Calculated properties

- orthorhombic aluminum orthotantalate (AlTaO4) (#60): HSE formation energy -3.0 eV/atom
- NbMo3Re4 (Im-3m): r²SCAN formation energy 0.0 eV/atom
- orthorhombic RbBi2F7 (#63): r²SCAN formation energy -2.7 eV/atom
- orthorhombic MgZrSi (#62): GGA-PBEsol formation energy -0.5 eV/atom
- K2Na2Li2Te5 (Imm2): r²SCAN formation energy -1.0 eV/atom
- trigonal WMo2Se4S2 (#156): r²SCAN+D4 formation energy -0.8 eV/atom
- monoclinic AgNbMoO6 (#4): PBE0 formation energy -1.9 eV/atom
- tetragonal Al4Ge7Si2As3 (#115): GGA-PBEsol formation energy -0.1 eV/atom
- monoclinic PdRuAs2S2 (#4): r²SCAN+rVV10 formation energy -0.5 eV/atom
- cubic Mg3GaN (#221): r²SCAN formation energy -0.5 eV/atom
- triclinic RaBe2Cl6 (#2): r²SCAN+rVV10 formation energy -2.1 eV/atom
- cubic Ba2Pd (#205): r²SCAN formation energy -0.4 eV/atom
- tetragonal Cs3Ga8Sn (#119): r²SCAN formation energy -0.2 eV/atom
- trigonal BaTiPoO6 (#149): HSE formation energy -2.0 eV/atom
- tetragonal ordered In0.5Al0.5S (#140): r²SCAN+rVV10 formation energy -1.0 eV/atom
- rhombohedral HoCu3Cl6 (#146): r²SCAN formation energy -1.4 eV/atom